1. clean (110)-oriented RuAl surface, surface Ru atom (bonded to 6 Al and 4 Ru, and to C of the adsorbate; 0.1 Å above the adsorbate-free surface's top heavy atom) beside reacted COS (split into CO (on Ru) and S (on Al and Ru)), coverage 1.00 per nm²: r2SCAN+rVV10 (remark: other products may be lower) d_min(Ru–Al) 2.53 angstrom, largest bond length d(Ru–Al) 2.69 angstrom, minimum Ru–Ru bond length 3.00 angstrom, d_max(Ru–Ru) 3.09 angstrom, surface–adsorbate Ru–C bond length 1.87 angstrom